DFT results

When an O atom (bonded to C, and to Ti of the surface; accepting an H bond from O) of intact adsorbed hexafluoroacetylacetone (enol) on TiN(111), with a full layer of O in the places of the next N, and H on one O in three (coverage 1.08 per nm²) is calculated with RPBE ΔSCF on r2SCAN+rVV10 geometries (remark: its lab check passed, but had no case like this; an idealized termination; a bond of the surface opens), the BE(O 1s) relative to the Fermi edge with single-line experimental calibration is 531.45 eV.
We ran HSE06 ΔSCF on r2SCAN+rVV10 geometries on a surface O atom (bonded to H and Ga, and to Zr of the adsorbate; donating an H bond to O; 0.5 Å below the adsorbate-free surface's top heavy atom) beside reacted ZrCp(NMe2)3 (turned into C11H24N3Zr (with H from the slab, on Ga and O)) on amorphous InGaZnO<sub>4</sub> with a surface OH density of 6.9 nm⁻² (0.86 nm⁻² coverage) (remark: its lab check passed, but had no case like this; one small patch, and a learned potential made the glass; the surface is metastable, as it has a lower form; other products may be lower) and found that its BE(O 1s) relative to E<sub>vac</sub> of the surface prior to adsorption (single-line experimental calibration) is 536.59 eV and its O 1s binding energy shift relative to the substrate peak is 2.06 eV.
We ran HSE06 ΔSCF on r2SCAN+rVV10 geometries on a surface O atom (bonded to H and Si, and to Hf of the adsorbate; 0.2 Å below the adsorbate-free surface's top heavy atom) beside the adsorbed product of the step O-Hf(MeCp)2(OMe)* + O3 → O-Hf(MeCp)(OMe)(MeCpO3)* (earlier: Hf(MeCp)2Me(OMe) binds at O-H and loses Me as CH4) on α-cristobalite SiO2(101) with 4.9 single silanols per nm² (coverage 0.61 per nm²) (remark: its lab check passed, but had no case like this; the product may have lower forms) and found that its BE(O 1s) relative to E<sub>vac</sub> of the surface prior to adsorption (single-line experimental calibration) is 538.96 eV and its O 1s binding energy shift relative to the substrate peak is 1.01 eV.
We ran PBEsol ΔSCF on r2SCAN+rVV10 geometries on an O atom (bonded to 2 Si of the surface) of reacted N2O (split into N2 (with no bond to the surface) and O (on Si)) on H-terminated Si<sub>0.5</sub>Ge<sub>0.5</sub>(100)-(2×1) (one H per dimer atom) (0.82 nm⁻² coverage) (remark: one random arrangement of the alloy; other products may be lower) and found that its BE(O 1s) relative to E<sub>vac</sub> of the surface prior to adsorption (single-line experimental calibration) is 535.88 eV.
We ran LAK ΔSCF on r2SCAN geometries on an O atom (bonded to 2 Si at 1.71 Å and 1 Ti at 2.19 Å; 2.1 Å into the amorphous SiO2 from the electrode's outer plane) in a stack of amorphous SiO<sub>2</sub> capacitor with TiN(001) electrodes and 1.7 excess O atoms per nm² (remark: atoms' shifts narrowly missed their lab check; one small model of the interface; the oxide's binding energies are probably too high) and found that its O 1s XPS peak position in binding energy (E<sub>F</sub> = 0, calibrated to one measured peak) is 532.87 eV.
When an O atom (in C7H12NOZr; bonded to H and Zr, and to Zr of the surface) of the adsorbed product of the step O-Zr(C5H5)(NMe2)2* + H2O → O-Zr(C5H5)(NMe2)(OH)* + HNMe2 (earlier: ZrCp(NMe2)3 binds at O-H and loses NMe2 as HNMe2) on hydroxylated (-111) surface of monoclinic ZrO<sub>2</sub> with 4.5 bridging OH groups per nm² (0.75 nm⁻² coverage) is calculated with PBEsol ΔSCF on r2SCAN+rVV10 geometries (remark: its lab check passed, but had no case like this; the product may have lower forms), the BE(O 1s) relative to E<sub>vac</sub> of the surface prior to adsorption (single-line experimental calibration) is 536.68 eV and the O 1s binding energy shift relative to the substrate peak is 1.85 eV.
We ran r2SCAN ΔSCF on r2SCAN+rVV10 geometries on an O atom (bonded to C, and to Si of the surface) of intact adsorbed MeCHO on amorphous Si<sub>3</sub>N<sub>4</sub> surface with 4.3 NH<sub>2</sub> and 4.3 NH groups per nm² (0.86 nm⁻² coverage) (remark: its lab check passed, but had no case like this; one small patch, and a learned potential made the glass; the surface is metastable, as it has a lower form; at best metastable, as a reacted form is lower) and found that its BE(O 1s) relative to E<sub>vac</sub> of the surface prior to adsorption (single-line experimental calibration) is 535.04 eV.
We ran r2SCAN ΔSCF on r2SCAN+rVV10 geometries on an O atom (bonded to C, and to 2 Ir of the surface) of intact adsorbed HCHO on adsorbate-free Ir(111) (0.98 nm⁻² coverage) (remark: at best metastable, as a reacted form is lower) and found that its BE(O 1s) relative to the Fermi edge with single-line experimental calibration is 530.50 eV.
When an O atom (in Cl3MoO; bonded to Mo, and to Ru of the surface) of the adsorbed product of the step MoOCl4 → MoOCl3* + Cl* on adsorbate-free Ru(0001) (0.99 nm⁻² coverage) is calculated with r2SCAN ΔSCF on r2SCAN+rVV10 geometries (remark: its lab check passed, but had no case like this; the product may have lower forms), the BE(O 1s) relative to the Fermi edge with single-line experimental calibration is 529.90 eV.
We ran r2SCAN ΔSCF on r2SCAN+rVV10 geometries on an O atom (bonded to C; one of 3 alike) of gaseous tricarbonyl(2,3-dimethylbutadiene)ruthenium (Ru(dmbd)(CO)3) (one molecule in free space) (remark: its lab check passed, but lacked some of these elements) and found that its O 1s ionization potential (IP, relative to vacuum, aligned to one experimental line) is 539.18 eV, its O 1s binding energy shift relative to O bonded to 2 H in gas-phase H<sub>2</sub>O is -0.72 eV, its initial-state part of BE(O 1s) − BE(1s of O bonded to 2 H in H<sub>2</sub>O gas) is 1.87 eV and its final-state term of ΔBE(O 1s) vs. gas-phase H<sub>2</sub>O (reference O bonded to 2 H) is -2.59 eV.
When a surface O atom (bonded to 3 Hf, and to Hf of the adsorbate; 1.3 Å below the adsorbate-free surface's top heavy atom) beside the adsorbed product of the step O-Hf(NEtMe)3* → O-Hf(NEtMe)(NMeCHMe)* + HNEtMe (earlier: Hf(NEtMe)4 binds at O-H and loses NEtMe as HNEtMe) on hydroxylated (-111) face of monoclinic-phase HfO<sub>2</sub> bearing 2.3 terminal and 2.3 bridging OH groups per square nanometer (0.76 nm⁻² coverage) is calculated with HSE06 ΔSCF on r2SCAN+rVV10 geometries (remark: its lab check passed, but had no case like this; the product may have lower forms), the BE(O 1s) relative to E<sub>vac</sub> of the surface prior to adsorption (single-line experimental calibration) is 535.48 eV and the O 1s binding energy shift relative to the substrate peak is 0.28 eV.
When a surface O atom (bonded to 2 Al, and to B of the adsorbate; 0.5 Å above the adsorbate-free surface's top heavy atom; one of 2 alike) beside reacted BCl3 (split into BCl2 (on Al and O) and Cl (on Al)) on clean (0001)-oriented α-Al<sub>2</sub>O<sub>3</sub> surface (0.73 nm⁻² coverage) is calculated with r2SCAN ΔSCF on r2SCAN+rVV10 geometries (remark: its lab check passed, but had no case like this; other products may be lower), the BE(O 1s) relative to E<sub>vac</sub> of the surface prior to adsorption (single-line experimental calibration) is 536.81 eV, the O 1s binding energy shift relative to the substrate peak is 1.48 eV, the initial-state O 1s chemical shift referenced to the substrate signal is 1.27 eV and the core-hole screening contribution to the O 1s BE shift relative to the substrate signal is 0.21 eV.
When an O atom (in OH; bonded to H, and to Si of the surface) of reacted acetylacetone (enol) (split into C5H7O (on Si) and OH (on Si)) on bare Si(100) in the p(2×2) buckled-dimer reconstruction (0.85 nm⁻² coverage) is calculated with HSE06 ΔSCF on r2SCAN+rVV10 geometries (remark: other products may be lower), the BE(O 1s) relative to E<sub>vac</sub> of the surface prior to adsorption (single-line experimental calibration) is 537.03 eV.
When an O atom (bonded to H and C, and to Si of the surface) of intact adsorbed CF3COOH on bare CoSi2(111), ending in a Si-Co-Si trilayer (coverage 0.91 per nm²) is calculated with r2SCAN ΔSCF on r2SCAN+rVV10 geometries (remark: its lab check passed, but had no case like this; at best metastable, as a reacted form is lower), the BE(O 1s) relative to the Fermi edge with single-line experimental calibration is 533.66 eV.
When a surface O atom (bonded to 2 Ti, and to Mo of the adsorbate; level with the adsorbate-free surface's top heavy atom) beside intact adsorbed MoO2Cl2 on bare TiO<sub>2</sub> anatase (101) surface (0.86 nm⁻² coverage) is calculated with HSE06 ΔSCF on r2SCAN+rVV10 geometries (remark: its lab check passed, but had no case like this; partly dissociated, with a bond stretched by over 18%), the BE(O 1s) relative to E<sub>vac</sub> of the surface prior to adsorption (single-line experimental calibration) is 536.33 eV and the O 1s binding energy shift relative to the substrate peak is 0.68 eV.
When an O atom (bonded to C and Pt; one of 4 alike) of gaseous bis(acetylacetonato)platinum (Pt(acac)2) (one molecule in free space) is calculated with HSE06 ΔSCF on r2SCAN+rVV10 geometries (remark: its lab check passed, but lacked some of these elements), the O 1s ionization potential (IP, relative to vacuum, aligned to one experimental line) is 537.37 eV and the O 1s binding energy shift relative to O bonded to 2 H in gas-phase H<sub>2</sub>O is -2.53 eV.
When an O atom (bonded to 2 Al at 1.70 to 1.85 Å and 1 Mg at 1.98 Å; bonded to the added Mg; 3.3 Å into the amorphous Al2O3 from the electrode's outer plane) at Mg on Al's site (2.5 Å into the amorphous Al2O3 from the electrode's outer plane) in a stack of amorphous Al2O3 between Mo(110) electrodes with 6.2 more O per nm² is calculated with LAK ΔSCF on r2SCAN geometries (remark: atoms' shifts narrowly missed their lab check; one small model of the interface; the stack has a lower, rebuilt form; the oxide's binding energies are probably too high), the O 1s XPS peak position in binding energy (E<sub>F</sub> = 0, calibrated to one measured peak) is 530.53 eV.
When the mean line of the regular O atoms inside the amorphous GeO2 in a stack of Ge(111)–GeO<sub>2</sub> interface is calculated with HSE06 ΔSCF (remark: one small model of the interface), the O 1s peak position in binding energy (zero at the Ge VBM, one-point experimental calibration) is 531.39 eV.
We ran PBEsol ΔSCF on r2SCAN+rVV10 geometries on an O atom (bonded to 3 Al of the surface) of the adsorbed product of the step MoO2Cl2 → MoOCl2* + O* on adsorbate-free Al(111) (0.91 nm⁻² coverage) (remark: its lab check passed, but had no case like this; the product may have lower forms) and found that its BE(O 1s) relative to the Fermi edge with single-line experimental calibration is 531.16 eV.
When an O atom (in CO; bonded to C; one of 2 alike) of reacted dicobalt hexacarbonyl tert-butylacetylene (split into C10H9Co2O4 (on Al and Ru), 2 × CO (on Ru) and H (on Ru)) on bare RuAl(110) (coverage 1.00 per nm²) is calculated with r2SCAN ΔSCF on r2SCAN+rVV10 geometries (remark: its lab check passed, but had no case like this; other products may be lower), the BE(O 1s) relative to the Fermi edge with single-line experimental calibration is 531.61 eV.
When a surface O atom (bonded to 3 La, and to Mo of the adsorbate; 0.7 Å below the adsorbate-free surface's top heavy atom) beside the adsorbed product of the step O-H* + MoO2Cl2 → O-MoO2Cl* + HCl on hydroxylated hexagonal La<sub>2</sub>O<sub>3</sub>(0001) with a surface OH concentration of 10.0 × 10¹⁴ cm⁻² (0.83 nm⁻² coverage) is calculated with r2SCAN ΔSCF on r2SCAN+rVV10 geometries (remark: its lab check passed, but had no case like this; one of several forms of this termination; the surface is metastable, as it has a lower form; the product may have lower forms; a little less sure, as it converged slowly), the BE(O 1s) relative to E<sub>vac</sub> of the surface prior to adsorption (single-line experimental calibration) is 534.07 eV.
We ran r2SCAN ΔSCF on the mean line of the regular O atoms 3 to 5.5 Å from the metal in the amorphous Al2O3 in a stack of amorphous Al<sub>2</sub>O<sub>3</sub> sandwiched between two Ru(0001) electrodes (remark: one small model of the interface; the stack has a lower, rebuilt form; the oxide's binding energies are probably too high) and found that its O 1s XPS peak position in binding energy (E<sub>F</sub> = 0, calibrated to one measured peak) is 531.38 eV.
We ran RPBE ΔSCF on r2SCAN+rVV10 geometries on an O atom (in C5MoO5; bonded to C, and to 2 Mo of the surface) of the adsorbed product of the step Mo(CO)6 → Mo(CO)5* + CO* on adsorbate-free Mo(110) (0.89 nm⁻² coverage) (remark: its lab check passed, but had no case like this; the product may have lower forms) and found that its BE(O 1s) relative to the Fermi edge with single-line experimental calibration is 531.30 eV.